Computed values

We ran r2SCAN+U on CaMg30TiO32 in P4/mmm and found that its first-neighbor distance r(Mg–O) is 2.01 Å, its first-neighbor distance r(Ti–O) is 2.14 Å and its first-neighbor distance r(Ca–O) is 2.22 Å.
We ran r2SCAN+rVV10 on Rb3NaU2Se6 in C2/m and found that its first-neighbor distance r(U–Se) is 2.85 Å, its first-neighbor distance r(Na–Se) is 3.04 Å and its first-neighbor distance r(Rb–Se) is 3.32 Å.
We ran r2SCAN meta-GGA on V2Ni2Ga in Cmmm and found that its Ni–Ni nearest-neighbor distance is 2.37 Å, its first-neighbor distance r(Ni–Ga) is 2.39 Å and its V–V nearest-neighbor distance is 2.54 Å.
When BaMg3Zn in P21/m is calculated with r2SCAN meta-GGA, the first-neighbor distance r(Mg–Zn) is 2.70 Å and the first-neighbor distance r(Ba–Zn) is 3.27 Å.
When Y3Ru2Zn3 in Cmcm is calculated with r2SCAN meta-GGA, the first-neighbor distance r(Ru–Zn) is 2.51 Å, the first-neighbor distance r(Y–Zn) is 2.92 Å and the first-neighbor distance r(Y–Ru) is 2.94 Å.
When NaAgTc2O8 in P-3m1 is calculated with r2SCAN meta-GGA, the first-neighbor distance r(Tc–O) is 1.70 Å, the first-neighbor distance r(Ag–O) is 2.38 Å and the first-neighbor distance r(Na–O) is 2.48 Å.
When YMg5Pt in Cmcm is calculated with r2SCAN meta-GGA, the first-neighbor distance r(Mg–Pt) is 2.69 Å, the first-neighbor distance r(Y–Pt) is 2.92 Å and the Mg–Mg nearest-neighbor distance is 3.00 Å.
When La3Mn2Si2N3 in I4/mmm is calculated with r2SCAN meta-GGA, the first-neighbor distance r(Si–N) is 1.76 Å, the first-neighbor distance r(Mn–Si) is 2.41 Å and the first-neighbor distance r(La–N) is 2.47 Å.
When LaTh3Se4 in Cmmm is calculated with r2SCAN+rVV10, the first-neighbor distance r(Th–Se) is 2.96 Å and the first-neighbor distance r(La–Se) is 2.99 Å.
We ran r2SCAN+rVV10 on Rb3AlP2 in Ibam and found that its first-neighbor distance r(Al–P) is 2.45 Å, its Rb–Rb nearest-neighbor distance is 3.26 Å and its first-neighbor distance r(Rb–P) is 3.31 Å.
We ran r2SCAN meta-GGA on Ba6Pd2PtAg in R3 and found that its first-neighbor distance r(Ba–Pt) is 3.13 Å, its first-neighbor distance r(Ba–Pd) is 3.20 Å and its first-neighbor distance r(Ba–Ag) is 3.38 Å.
When RhPd6Pt in P4/mmm is calculated with r2SCAN meta-GGA, the Pd–Pd nearest-neighbor distance is 2.74 Å, the first-neighbor distance r(Rh–Pd) is 2.74 Å and the first-neighbor distance r(Pd–Pt) is 2.76 Å.